Simulation summary

Calculations on ordered In0.25Ga0.75P (#156) (-1.2% biaxial strain in the (10-10) plane) with PET-OMat-S (machine-learned potential) yield an energy difference ΔE with respect to the unstrained lattice of 3.012 meV/atom and a mean in-plane stress (negative in compression) of -1.843 GPa.
With LDA, we obtain for half-Heusler TiPdGe (+1.5% biaxial strain in the (110) plane, other dimensions held) an energy difference ΔE with respect to the unstrained lattice of 7.457 meV/atom and a mean in-plane stress (negative in compression) of 5.149 GPa.
With r²SCAN, we obtain for Hg5SSeTe3 (R3m) (+2% uniaxial strain along [0001]) an energy difference ΔE with respect to the unstrained lattice of 2.211 meV/atom and a longitudinal stress in uniaxial tension (+) or compression (−) of 1.106 GPa.
With rVV10, we obtain for R-niobia (-3% uniaxial strain along [001]) an energy difference ΔE with respect to the unstrained lattice of 10.35 meV/atom and a longitudinal stress in uniaxial tension (+) or compression (−) of -8.167 GPa.
With PET-OMat-S (machine-learned potential), we obtain for C16 Zr2Ni (+2.25% uniaxial strain along [110]) an energy difference ΔE with respect to the unstrained lattice of 0.476 meV/atom and a longitudinal stress in uniaxial tension (+) or compression (−) of 0.390 GPa.
With PBEsol+D3(BJ), we obtain for AgSnSb (#216) (+1.5% uniaxial strain along [001]) an energy difference ΔE with respect to the unstrained lattice of 0.559 meV/atom and a longitudinal stress in uniaxial tension (+) or compression (−) of 0.674 GPa.
Calculations on Ti2VSi2 (#127) (-0.5% uniaxial strain along [110]) with MACE-MPA-0 (machine-learned potential) yield an energy difference ΔE with respect to the unstrained lattice of 0.264 meV/atom and a longitudinal stress in uniaxial tension (+) or compression (−) of -1.163 GPa.
With PET-MAD-S 1.6 (machine-learned potential), we obtain for NiAs-type MgTe (P63/mmc) (+1.5% biaxial strain in the (0001) plane) an energy difference ΔE with respect to the unstrained lattice of 4.074 meV/atom and a mean in-plane stress (negative in compression) of 1.624 GPa.
Calculations on ordered AlP0.5As0.25Sb0.25 (#38) (+0.75% biaxial strain in the (001) plane) with GFN1-xTB (tight binding) yield an energy difference ΔE with respect to the unstrained lattice of 0.661 meV/atom and a mean in-plane stress (negative in compression) of 0.638 GPa.
Calculations on Pb2SnS3 (Immm) (+0.5% biaxial strain in the (010) plane) with AM05 yield an energy difference ΔE with respect to the unstrained lattice of 0.602 meV/atom and a mean in-plane stress (negative in compression) of 0.740 GPa.
Calculations on ScInN2 (P4/nmm) (-0.75% biaxial strain in the (001) plane) with r²SCAN yield an energy difference ΔE with respect to the unstrained lattice of 1.696 meV/atom and a mean in-plane stress (negative in compression) of -2.758 GPa.
With PET-OMAD-S (machine-learned potential), we obtain for zinc-blende ZnO (+2.4% uniaxial strain along [001], other dimensions held) an energy difference ΔE with respect to the unstrained lattice of 3.554 meV/atom and a longitudinal stress in uniaxial tension (+) or compression (−) of 3.988 GPa.
With r²SCAN, we obtain for Rb2PdH6 (Fm-3m) (-1.6% uniaxial strain along [110]) an energy difference ΔE with respect to the unstrained lattice of 0.273 meV/atom and a longitudinal stress in uniaxial tension (+) or compression (−) of -0.320 GPa.
Calculations on LiNbO2 (P63/mmc) (-3% uniaxial strain along [11-20], other dimensions held) with r2SCAN+D3(BJ)-ATM yield an energy difference ΔE with respect to the unstrained lattice of 13.04 meV/atom and a longitudinal stress in uniaxial tension (+) or compression (−) of -15.26 GPa.
With PBEsol, we obtain for NaAgLiSb (#186) (+0.5% biaxial strain in the (0001) plane) an energy difference ΔE with respect to the unstrained lattice of 0.304 meV/atom and a mean in-plane stress (negative in compression) of 0.452 GPa.
Calculations on ordered In0.8Al0.2P0.8As0.2 (#44) (+3% biaxial strain in the (010) plane, other dimensions held) with PBEsol yield an energy difference ΔE with respect to the unstrained lattice of 21.03 meV/atom and a mean in-plane stress (negative in compression) of 4.242 GPa.